Simulation summary

Calculations on tetragonal (P42/nmc) Hf0.5Zr0.5O2 with Sc on 6.25% of the cation sites and Cl on 3.12% of the anion sites (stress-free, one quasi-random Hf15Zr15Sc2O62Cl2 cell) with HSE06 on r2SCAN+rVV10 geometries (remark: not checked against measurements; the tetragonal cell is distorted, and is tetragonal only on average) yield a calculated band gap (counting any defect levels) of 5.31 eV.
Calculations on dissolved Na in VN (P-6m2) (rich limits set by the pure elements or spontaneous vacancies, ignoring other compounds) with optB86b-vdW on r2SCAN geometries (remark: the same calculation in r2SCAN missed its lab check; a structure wasn't relaxed in its final electronic state; this route is in doubt) yield an equilibrium activation energy Q for diffusion via V vacancies in the V-rich limit, measured from its lowest-energy site of 6.75 eV and an equilibrium activation energy for diffusion by the V vacancy mechanism, relative to its most stable site (N-rich limit) of 4.01 eV.
Calculations on the surface step AlH(CH3)2* → AlH(CH3)* + CH3* on NiAl(110), aluminum/nickel-terminated, precovered by 1.2 iPr-dad per nm² (1.64 nm² cell, iPr-dad: 1,4-diisopropyl-1,4-diazabutadiene) with harmonic transition-state theory on optB88-vdW//rev-vdW-DF2 (remark: the same calculation in rev-vdW-DF2 missed its lab check on clean surfaces' barriers) yield a log₁₀ of the forward rate constant kf (s⁻¹) at 200 °C of 5.5, a log₁₀ of the forward rate constant kf (s⁻¹) at 300 °C of 6.6, a log₁₀ of the forward rate constant kf (s⁻¹) at 400 °C of 7.4, a log₁₀(k_−1/s⁻¹), reverse step, per site with θ = 1 for each reacting adsorbate, T = 300 °C of 12.3 and a log10 of the probability of reaction per impinging gas molecule at 300 °C, provided the layer does not block it of 0.0.
With HSE06, we obtain for an indium-on-gallium substitution in tetragonal ordered Ga0.5Al0.5Sb (P-4m2) (ordered alloy, elemental reference states for all atomic chemical potentials) (remark: not checked against measurements) a defect formation energy E^f for a mid-gap Fermi level of 0.17 eV, an equilibrium charge state for a mid-gap Fermi level of 0.00 e and a formation energy at the VBM for charge state 0 of 0.17 eV.
With optB88-vdW//rev-vdW-DF2, we obtain for Cl transfer to the surface (MoOCl4* → MoOCl3* + Cl*) on the Si-terminated Mo3Si(110) slab with a preadsorbed H layer of 14.8 atoms nm⁻² (in-plane cell area 1.35 nm²) (remark: the same calculation in rev-vdW-DF2 missed its lab check on clean surfaces' barriers; the layer rearranges into a higher form than its reference, and a lower one may exist; it may split as it lands; the saddle has no imaginary mode on a rigid slab) an activation energy (Ea) relative to the adsorbed reactant state of 0.19 eV.
Calculations on an In atom (bonded to 6 O; 2.95 Å from the defect) at interstitial H (charge +1; as a hydroxyl; nearest metals Zn at 2.4 Å, Zn at 2.4 Å, Zn at 2.6 Å, In at 2.6 Å and In at 2.9 Å) in a-InZnO (In:Zn = 1:3) with LAK on r2SCAN geometries (remark: such values missed their lab check, which had only other elements; a learned potential made the glass) yield a nuclear quadrupole interaction constant C_Q(¹¹⁵In) of 287 MHz.
Calculations on an In atom (bonded to 5 O; 2.72 Å from the defect) at interstitial H (charge -1; as a hydroxyl; nearest metals In at 2.6 Å, In at 2.7 Å, Ga at 2.7 Å, In at 2.8 Å and In at 3.0 Å) in amorphous indium gallium zinc oxide with an atomic ratio of In:Ga:Zn = 2:1:2 with LAK on r2SCAN geometries (remark: such values missed their lab check, which had only other elements; a learned potential made the glass; it may ionize in a larger cell; metals trap two of the electrons, and in HSE06 such forms are almost never as stable as charge +1; includes a lasting rearrangement of the glass) yield a nuclear quadrupole interaction constant C_Q(¹¹⁵In) of 265 MHz.
With RPBE, we obtain for aluminum at the coincidence-lattice interface of rhodium (111) with the (0001) face of β-phase Si3N4 (A = 1.56 nm² per solute, coincidence lattice of 25:3 surface meshes, azimuthal rotation 30°, Si3N4 strained by 2% and 2%) (remark: the same calculation in r2SCAN missed its lab check; an idealized interface, with no sites tried inside the Si3N4; the fracture surfaces are metastable; includes a transfer of charge that parted faces wouldn't have) a free-surface minus interface segregation energy per solute atom (Rice-Wang, negative = embrittling), with the solute on the Si3N4 fracture surface of 1.16 eV.
With r2SCAN with HSE06 band edges, we obtain for an yttrium-on-magnesium substitution in orthorhombic ordered Mg0.5Zn0.5O (Pmc2_1) (alloy with ordered site occupancies, growth conditions best suited to forming the defect, μ_Y − μ_Y(elemental) = -4.76 eV, μ_Mg − μ_Mg(elemental) = -2.66 eV) (remark: the host itself is unstable; the chemical potentials are unsure; not checked against measurements) a formation energy at the VBM for charge state +1 of -2.18 eV and a defect formation energy E^f for a mid-gap Fermi level of -0.25 eV.
With r2SCAN with HSE06 band edges, we obtain for a tungsten-on-indium substitution in tetragonal ordered In0.5Al0.5P (P-4m2) (at the chemical-potential limit giving the lowest formation energy, Δμ(W) = -0.09 eV, Δμ(In) = 0 eV (elemental references)) (remark: the defect may not keep this charge in a larger cell; not checked against measurements) a formation energy at the VBM for charge state +3 of 1.89 eV.
Calculations on K on Al's site in GaAl3P4 (P-43m) (an ordered alloy, with the pure elements as reservoirs) with HSE06 (remark: not checked against measurements) yield a defect formation energy E^f for a mid-gap Fermi level of 4.98 eV, an equilibrium charge state for a mid-gap Fermi level of -1 e, a formation energy at the VBM for charge state +3 of 4.52 eV, a formation energy at the VBM for charge state +1 of 4.57 eV, a formation energy at the VBM for charge state 0 of 5.07 eV and a formation energy at the VBM for charge state -1 of 6.13 eV.
Calculations on the reaction Ta(CH3)(NH)Cl2* → Ta(NH)Cl2* + CH3* on N-terminated ε-TaN(10-11) with RPBE//rev-vdW-DF2 (remark: this method puts whole depositions too far uphill) yield a reaction energy with each species adsorbed separately of -0.51 eV.